First-principles data

Q: What does r2SCAN give for Co2GeSi (P21)?
A: The CIELAB lightness L* is 74, the CIELAB a* is 1, the b* is 11 and the CIELAB chroma is 11.

Task: estimate the r2SCAN+rVV10 result for YCoB (P4/nmm).
Answer: net spin moment 0.00 Bohr magnetons per atom

Task: estimate the r2SCAN result for In3MgSr2 (Cm).
Answer: G 25.1 GPa, modulus of elasticity in tension 61.4 GPa, Poisson coefficient 0.22, mass per unit volume 5.00 g/cc, incompressibility K 36.4 GPa and universal anisotropy index A^U 0.34

Q: What does r2SCAN+rVV10 give for Te (Pm-3m)?
A: The bare intraband plasma frequency ħω_p is 10.97 eV, the energy of the lowest plasmon mode is 5.46 eV, the localised surface plasmon Q factor (−ε_1/ε_2) for 633 nm light is 14, the solar absorptivity of the opaque material is 2 %, the luminous transmittance of a 10 nm thick film is 29 % and the mean interband ε″ (800–2500 nm) is 14.

Task: estimate the r2SCAN result for Ga2InAu4 (R-3m).
Answer: average QTAIM charge of Au -0.57 e, average QTAIM charge of In 0.86 e and average QTAIM charge of Ga 0.72 e

Task: estimate the r2SCAN result for LaGaN (Cmcm).
Answer: CIELAB lightness L* 63, CIELAB a* 10, b* 5 and CIELAB chroma 11

Q: What does r2SCAN give for La2RaH8 (Immm)?
A: The E above hull is 24 meV/atom, the crystal binding energy relative to isolated atoms is 3.17 eV/atom, the mass per unit volume is 5.71 g/cc and the ΔH_f (incl. SOC) is -0.621 eV/atom.

Q: What does r2SCAN give for Zn6CuZr2 (P-3m1)?
A: The mean interband ε″ (800–2500 nm) is 45.